DFT results

With r2SCAN+rVV10, we obtain for monoclinic (P21/c) HfO2 with Zr on 50% of cation sites, the dopants filling adjacent cation planes in turn, normal to the polar phase's b axis (stress-free, Hf16Zr16O64 cell) a smallest of the three pseudocubic lattice parameters of 5.110 Å, an intermediate axis length of the pseudocubic unit cell of 5.208 Å and a longest pseudocubic lattice parameter of 5.275 Å.

Calculations on the electron-attachment-induced fragmentation of vapor-phase MoFCl2 into MoFCl⁻ and neutral Cl with B2GP-PLYP-D3(BJ)//ωB97X-D3(BJ) (remark: not checked against measurements) yield a thermochemical reaction threshold ΔE(0 K) of 2.19 eV.

Calculations on the reaction of [Ru(H2O)6]²⁺ with NH2OH in water to give [Ru(NH2OH)(H2O)5]²⁺ and H2O (ligand, in any protonation state: hydroxylamine) with ωB97M-V/C-PCM//B3LYP-D4 with no outer waters (remark: the same calculation in ωB97M-V/SMD missed its lab check) yield a log10 of the association constant at 25 °C of 8.8.

Calculations on the aqueous half-reaction [MoOF(OH)2(H2O)2] + e⁻ ⇌ [MoF(OH)4(H2O)]⁻ with ωB97M-V/SMD//B3LYP-D4 with no outer waters and a literature proton hydration energy (remark: this method missed its lab check; the method's mean absolute error on like measurements is 0.49 V) yield an E⁰ vs. standard hydrogen electrode of -0.60 V.

With ωB97X-D3(BJ), we obtain for the gas-phase insertion WO2Cl2 + SiF2 → WO2(SiClF2)Cl a length of the reacting W–Cl bond in the first reactant of 2.25 Å, a first-reactant Mayer bond order for the W–Cl bond that undergoes reaction of 1.09 and a W partial charge in the first reactant (Hirshfeld scheme) of 0.78 e.

With r2SCAN molecular dynamics, we obtain for the recoil ejection of OH from the surface of rearranged form of amorphous InGaZnO4 with OH (kick along the outward normal to the group OH as a whole, which has 1 O-Ga bond to the surface and whose O lies 1.33 Å below the highest atom, 1.16 nm² cell at 0 K, one trajectory after a recoil of 5.413 eV) (remark: a learned potential made the glass) a maximum substrate atom displacement at the moment of OH escape of 0.32 Å.

With binary-encounter-Bethe (BEB) theory on Hartree-Fock orbitals with an ωB97M-V threshold, we obtain for gaseous Si(OMe)2 (name: dimethoxosilicon) (remark: not checked against measurements) an electron-impact total ionization cross section (TICS) at 10 eV of 0.150 Å², an electron-impact total ionization cross section (TICS) at 12 eV of 0.553 Å², an electron-impact total ionization cross section (TICS) at 15 eV of 1.52 Å², an electron-impact total ionization cross section (TICS) at 20 eV of 3.65 Å², an electron-impact total ionization cross section (TICS) at 30 eV of 7.25 Å² and an electron-impact total ionization cross section (TICS) at 50 eV of 10.4 Å².

With r2SCAN meta-GGA, we obtain for an O atom (bonded to 1 Ga and 3 Zn; 3.54 Å from the defect) at an O vacancy (charge +2; the missing O was bonded to 1 Ga and 3 Zn; nearest metals Ga at 2.1 Å, Zn at 2.4 Å, Zn at 2.4 Å, Zn at 2.6 Å and Zn at 2.9 Å) in In-Ga-Zn oxide (amorphous, 1:3:6 metal atomic ratio) (remark: such values missed their lab check; a learned potential made the glass; includes a lasting rearrangement of the glass) a ¹⁷O quadrupolar coupling constant C_Q of 3.36 MHz and an EFG asymmetry parameter η of 0.76.

Calculations on the band of the Si-Si stretch of SiH3 bonded to Si (mixed with the motion of the slab's own bonds; Si-Si stretch of SiH2 bonded to two Si; one mode per cell) at the reacting site after the step Si2H6(g) → Si2H5* + H* (at two bonded surface atoms (bare Si and bare Si)) on otherwise H-covered Si(110) (1.3 nm² cell) with DFT (PBEsol) (remark: the product may have lower forms) yield a mean bond length ⟨r⟩ of the stretching bonds of 2.341 Å.

With PBE0-D3(BJ)//ωB97X-D3(BJ), we obtain for RhOF2 → RhF2 + O (gas phase) (remark: not checked against measurements) a BDE(0 K) of 3.02 eV.

With harmonic transition-state theory on optB88-vdW//rev-vdW-DF2, we obtain for the reaction Co(iPr-amd)* + H* → Co* + HiPr-amd* on Al/Co-terminated CoAl(110) (HiPr-amd: N,N'-diisopropylacetamidine, iPr-amd: N,N'-diisopropylacetamidinate) (remark: the same calculation in rev-vdW-DF2 missed its lab check on barriers; the program warned about an electronic state; the saddle is only one stage's, and another may be higher; DFT didn't follow the whole path) a log10 of the forward rate constant in s⁻¹ at 200 °C, per site at unit coverages of -2.5, a log10 of the forward rate constant in s⁻¹ at 300 °C, per site at unit coverages of 0.4, a log10 of the forward rate constant in s⁻¹ at 400 °C, per site at unit coverages of 2.3 and a lg(k_rev/s⁻¹) at 300 °C, site-normalised, unit coverages of 8.7.

Calculations on an interstitial hydrogen atom (H_i) in bixbyite In2O3 (charge +1, atom: O with 1 H at 0.99 Å, 4 In at 2.24 to 2.68 Å and 1 O at 2.60 Å, 1.0 Å from the defect) with r2SCAN ΔSCF (remark: such values missed their lab check; r2SCAN's shift here is over 25% off that measured for like bonds) yield an O 1s XPS chemical shift relative to the defect-free host of 2.25 eV, an initial-state component of the oxygen 1s XPS chemical shift, referenced to the defect-free host of 1.57 eV and a final-state relaxation contribution to the O 1s BE shift from the perfect-lattice value of 0.68 eV.

Calculations on an O atom (bonded to 1 In, 1 Ga and 2 Zn; 3.07 Å from the defect) at interstitial H (charge -1; as a hydroxyl; nearest metals Ga at 2.5 Å, In at 2.7 Å, Ga at 2.8 Å, In at 3.0 Å and Zn at 3.1 Å) in In-Ga-Zn oxide (amorphous, 1:1:2 metal atomic ratio) with r2SCAN meta-GGA (remark: such values missed their lab check; a learned potential made the glass; the structure isn't a minimum in HSE06; metals trap two of the electrons, and in HSE06 such forms are almost never as stable as charge +1; includes a lasting rearrangement of the glass) yield a ¹⁷O quadrupolar coupling constant C_Q of 2.48 MHz and an EFG asymmetry parameter η of 0.10.

Calculations on the aqueous equilibrium [Ru(H2O)6]³⁺ + C4H4O5²⁻ ⇌ [Ru(C4H4O5)(H2O)4]⁺ + 2 H2O (ligand, in any protonation state: L-malate) with PBE0-D3(BJ)/SMD//B3LYP-D4 with 12 explicit outer waters (remark: the same calculation in ωB97M-V/SMD missed its lab check; the method's mean absolute error on like measurements is 2.2 log units) yield a log10 of the association constant at 25 °C of 13.5.

With CCSD(T)//ωB97X-D3(BJ), we obtain for the gas-phase ion-pair formation e⁻ + SiBr4 → SiBr3⁺ + Br⁻ + e⁻ (remark: not checked against measurements) a thermochemical reaction threshold ΔE(0 K) of 8.06 eV.

With RPA@r2SCAN on r2SCAN+rVV10 geometries, we obtain for m-phase HfO2 with P21/c symmetry (stress-free) (remark: not checked against measurements) an energy relative to the polar orthorhombic Pca2_1 phase of -45.1 meV per formula unit.